First-principles data

oxygen interstitial at the WSi2(110)/Si(111) interface (0.49×10¹⁴ per cm²) was studied in r2SCAN (remark: another sort of site lies lower; the contact is strongly strained; an idealized interface; this method failed its lab check), where its dopant segregation energy (interface minus Si bulk) equals -0.76 eV and its segregation energy E_seg from the WSi2 interior equals -5.29 eV.
Within r²SCAN+rVV10, the K(110)/BaF2(111) interface is found to have an interfacial spacing d of 2.66 Å.
Within r²SCAN+rVV10 with HSE06 band edges, cubic Au(100)/cubic CrN(100) (remark: this method failed a lab check: a barrier's change between two metals on one substrate) is found to have an E_c − E_F at the interface of 0.51 eV and an E_F − E_v at the interface of 1.11 eV.
Within r2SCAN, an AuPt/a-HfSiO4 gate stack (remark: a learned potential made the glass; this method failed a lab check: effective work function on HfO₂) is found to have an EWF of 5.340 eV.
Within r2SCAN, YNi5 in contact with GaN(0001) is found to have an interface energy of 1.28 J/m².
Within a dielectric-dependent hybrid with spin–orbit coupling, the β-Al0.75In0.25GaO3–β-Ga2O3 heterointerface on β-Ga2O3(−201) (remark: this method failed a lab check: barrier for holes) is found to have a valence band offset (β-Al0.75In0.25GaO3 relative to β-Ga2O3) of 0.067 eV.
Within r²SCAN+rVV10 with HSE06 band edges, the Ti(0001)/polar orthorhombic hafnia-type ZrO2(100) interface is found to have an E_c − E_F at the interface of 1.11 eV.
Within r²SCAN+rVV10 with HSE06 band edges, tetragonal K2PdCl4(111) on top of orthorhombic ScAlN2(010) [wurtzite (10-10)] is found to have a valence band offset (K2PdCl4 relative to ScAlN2) of -1.86 eV and a conduction band offset (K2PdCl4 relative to ScAlN2) of -3.03 eV.
Ta2B in contact with InAlP2(110) was studied in r2SCAN, where its interface energy equals 0.82 J/m².
Within r²SCAN+rVV10 with HSE06 band edges, Ir(001) on BaO-ended BaZrO3(001) (cubic perovskite structure) is found to have an E_c − E_F at the interface of 1.77 eV.
ZrNi3 in contact with AlGaN2(10-10) was studied in r²SCAN with HSE06 band edges (remark: this method failed its lab check), where its E_c − E_F at the interface equals 2.08 eV and its E_F − E_v at the interface equals 2.10 eV.
P3121 GeO2(10-10) on Fd-3m MgAl2O4(111) was studied in r²SCAN+rVV10, where its interfacial work of separation equals 2.50 J/m², its smallest cross-interface atomic separation equals 1.77 Å and its interface dipole barrier equals 3.57 eV.